HgSc2Se2Te2 in C2 (+3% biaxial strain in the (001) plane) was studied in SevenNet-0 (machine-learned potential), where its cell volume per atom equals 35.6 A^3/atom.
ordered In0.5Ga0.5Te in P3m1, no. 156 was studied in HSE06+D3(BJ), where its cell volume per atom equals 31.1 A^3/atom.